DFT results

Formula, Space group, System, Method, Remark, Result, experimental value
tetragonal intermetallic ZrAg2(100) slab, "I4/mmm, no. 139", 8.8 Å thick, LDA, -, density of states within about 0.2 eV of the Fermi energy 0.786 states/eV per atom, -
trigonal Sr2TeBr2, "P-3m1, no. 164", "neutral vacant Br site, 30-atom supercell, referenced to the pure elements", HSE06+D3(BJ), doubtful: it includes the strain energy of another functional's geometry, ΔE_f 4.53 eV, -
orthorhombic intermetallic TiV2Mn, "Immm, no. 71", -, HSE06, -, atomic volume 13.0 Å^3/atom, -
Cu2Cr3SbS8, R-3m, -, LDA, -, density of states within about 0.4 eV of the Fermi energy 0.429 states/eV per atom; spin polarization near E_F 58.02 %; highest spin magnetic moment among all atomic sites 2.553 μB, -
cubic sodium lithium rhodium hydride (Na2LiRhH6), "Fm-3m, no. 225", "(110) face, 5.1 Å thick", HSEsol, -, calculated E_g^dir 4.488 eV, -
tetragonal intermetallic NbPd9Ag2, "P4/mmm, no. 123", "neutral Ag-on-Pd antisite defect (site 2 of 4), 24-atom supercell, referenced to the pure elements", r2SCAN+D3(BJ), -, ΔE_f -0.13 eV, -
trigonal Zr3SSe5, "P31m, no. 157", -, r2SCAN+D3(BJ), -, calculated E_g^dir 1.405 eV, -
trigonal WTaSSe3, "P3m1, no. 156", "neutral vacant Ta site (next to 6 Se), 36-atom supercell, referenced to the pure elements", rVV10, -, ΔE_f 3.59 eV, -
triclinic Sn2Si5C2Ge5, "P1, no. 1", "neutral Ge-on-Sn antisite defect (next to 4 Ge), 28-atom supercell, referenced to the pure elements", r2SCAN+rVV10, -, ΔE_f -0.60 eV, -
tetragonal intermetallic Ta4NbW, "P4/mmm, no. 123", -, HSE06, -, density of states within about 0.2 eV of the Fermi energy 0.931 states/eV per atom, -
trigonal niobium(II) sulfide, "P-3m1, no. 164", "Ag dopant on a Nb site, on 1 of 18 sublattice sites", PET-MAD-S 1.6 (machine-learned potential), -, substitution energy 1.69 eV, -
tetragonal aluminium antimonide(101) slab, "P4_2/mnm, no. 136", 11.3 Å thick, LDA, -, calculated E_g^dir 1.219 eV, "bulk AlSb (zincblende, F-43m): smallest direct gap 2.39 eV (at zone centre, extrapolated to 0 K)"
monoclinic lanthanum bismuth oxide (LaBiO4), "C2/c, no. 15", "(001) face, 6.2 Å thick", BLYP, -, calculated band-gap energy 1.04 eV, -
Mn2Zn5, -, "(001) film, about 10 Å thick ({11-23} on the underlying hexagonal axes)", LDA, not the ground state, density of states within about 0.2 eV of the Fermi energy 0.625 states/eV per atom; spin polarization near E_F -32.68 %; highest spin magnetic moment among all atomic sites 3.746 μB, -
tetragonal manganese titanium oxide (MnTi2O4), "I4_1/amd, no. 141", "neutral interstitial H atom, 28-site supercell", r²SCAN, doubtful, density of states within about 0.4 eV of the Fermi energy 0.371 states/eV per atom; spin polarization near E_F -4.81 %; total spin moment m_s of the cell 20.86 μB; highest spin magnetic moment among all atomic sites 4.373 μB, -
tetragonal palladium silver antimonide (Pd6AgSb), "P4/mmm, no. 123", "neutral interstitial O atom, 32-atom supercell, referenced to the pure elements", r²SCAN, -, ΔE_f 0.55 eV, -
rhombohedral Y8SbAs3Te4, "R-3m, no. 166", "neutral Sb-on-Y antisite defect (next to 3 As and 3 Te), 32-site supercell", r²SCAN, -, mean outward relaxation of the nearest neighbours around the defect 0.110 Å; largest displacement magnitude among host-lattice atoms 0.223 Å, -
YSc4AlN6, C2/m, "(100) surface, 9.5 Å film", r2SCAN+D3(BJ), -, CBM depth below vacuum 2.50 eV, -
tetragonal Ga2GeS, "I-42d, no. 122", -, r²SCAN, -, calculated band-gap energy 1.15 eV, -
intermetallic Ba2Pt3, -, "(110) film, approx. thickness 7 Å, Ag instead of the outermost Pt", HSE06, -, calculated band-gap energy 0.00 eV, -
tetragonal intermetallic TiTaMo2, "P4/mmm, no. 123", "Zr dopant on a Ta site, on 1 of 8 sublattice sites", PBEsol, -, density of states within about 0.4 eV of the Fermi energy 1.197 states/eV per atom, -
trigonal zinc indium selenide (Zn3In2Se6), "P3m1, no. 156", "neutral interstitial Cu atom, 33-site supercell", SCAN+rVV10, "doubtful: the moment doesn't fit the electron count, so bands are partly filled on this k-mesh", total spin moment m_s of the cell 0.778 μB; highest spin magnetic moment among all atomic sites 0.044 μB, -
orthorhombic AlGaNP, "Pmc2_1, no. 26", -, r²SCAN, -, reciprocal of the direction-averaged inverse hole effective mass 0.475 mₑ, -
CoCuSn2, P-6m2, "(11-20) surface, 8.0 Å film", r²SCAN, -, calculated band-gap energy 0.00 eV, -
Cd4FeOSe4, I-4, "(100) surface, 18.1 Å film", PBEsol, -, work function φ 4.76 eV, -
La3Cu, Imm2, -, HSE06, -, density of states within about 0.4 eV of the Fermi energy 0.872 states/eV per atom, -
trigonal Sn2Ge2S3Se5, "P3m1, no. 156", "Al dopant on a Sn site (next to 6 Se), on 1 of 6 sublattice sites", r²SCAN, -, calculated HOMO-LUMO gap 0.000 eV, -
Nb4Ru5Zn, P4/mmm, "neutral Nb vacancy (14-fold site), 40-atom cell, from the pure elements", r²SCAN, doubtful, ΔE_f 2.16 eV, -
monoclinic calcium zirconium tin sulfide (Ca2ZrSnS6), "P2_1/c, no. 14", -, PBEsol, doubtful, static dielectric constant ε_0 36.3, -
trigonal Hg2Cd4Se3Te3, "P3m1, no. 156", "neutral Te self-interstitial, 36-site supercell", HSE06, -, calculated widest DOS gap near the Fermi level E_F 0.735 eV; calculated HOMO-LUMO gap 0.735 eV, -
Zr2FeSi2, C2/m, "(010) surface, 7.7 Å film", r²SCAN, -, net magnetic moment μ 0.44 μ_B/atom, -
monoclinic intermetallic Ba3Pt7Ga2, "C2/m, no. 12", "Au dopant on a Pt site (6-fold site), on 1 of 21 sublattice sites", HSE06, -, density of states within about 0.4 eV of the Fermi energy 0.301 states/eV per atom, -